Calculated properties

We ran HSE06+BSE on BeZnSe2 (Pmn21) and found that its 589 nm refractive index with excitonic contributions included is 2.770.
When V8Au (I4/mmm) (-1% biaxial strain in the (001) plane) is calculated with r²SCAN, the length of lattice vector a is 8.834 angstrom, the lattice constant c is 3.120 angstrom, the density is 8.245 g/cm3, the avg. NN distance r_NN is 2.537 angstrom, the d_min(V–first shell) is 2.454 angstrom and the longest V bond length in the first coordination shell is 3.120 angstrom.
When Ni2HfGe2 (I4/mmm) is calculated with MACE-MPA-0 (machine-learned potential), the bulk modulus K is 160 GPa.
When TiGaB (P-6m2) (-1% biaxial strain in the (0001) plane) is calculated with OFR2, the density of states within about 0.2 eV of the Fermi energy is 0.155 states/eV per atom, the mean Fermi velocity ⟨v_F⟩ is 3.013 10⁵ m/s, the energy difference ΔE with respect to the unstrained lattice is 3.915 meV/atom and the average in-plane stress (tensile positive) is -4.663 GPa.